First-principles data

Fe2 Mo1 N1 Sc1 [P4/mmm, No. 123] / HSE06 / heat of formation: -0.14 eV per atom
Cu3 Ir1 Mg6 Rh2 [C2/m, No. 12], under an applied pressure of 6 GPa / HSE06 / density of states within about 0.4 eV of the Fermi energy: 0.258 states/eV per atom
Mo1 Rh2 [P63/mmc, No. 194] / HSE06 / volume per atom: 14.3 Å³ per atom
Ag1 O4 S1 [I-4, No. 82] / r²SCAN / density of states within about 0.2 eV of the Fermi energy: 0.610 states/eV per atom
As1 Au1 Cs2 [Cmcm, No. 63], under an applied pressure of 4 GPa / PBEsol (remark: without LO-TO splitting) / maximum zone-center phonon frequency (no LO-TO splitting): 229 cm⁻¹
Mg1 O8 Sc4 Zn1 [R3m, No. 160] / PBEsol+U / calculated Eg: 3.95 eV
Ag1 Au1 Cl6 Sn1 Sr1 [R3, No. 146] / r²SCAN+D3(BJ) / mean electronic dielectric constant ε∞: 3.744 / direction-averaged n(0): 1.935
KTaO3 [Pm-3m] / LDA / static k value: 128.7; vs experiment: static permittivity = 242 (298 K, at 200 kHz)
Al4 C1 O4 [Cmc21, No. 36] / r²SCAN+D3(BJ)-ATM / calculated lowest direct band-gap energy E_dir: 4.520 eV
Mo1 Se4 V1 [P-6m2, No. 187] / rVV10 / largest on-site spin moment: 0.933 Bohr magnetons
Rh3 Sn2 Sr1 [P6mm, No. 183] / PBEsol (remark: without LO-TO splitting) / maximum zone-center phonon frequency (no LO-TO splitting): 251 cm⁻¹
S3 Sb6 Se2 Te4 [Cm, No. 8], under an applied pressure of 3 GPa / rVV10 / lowest optical phonon frequency at Γ (imaginary shown as negative): 30.70 cm⁻¹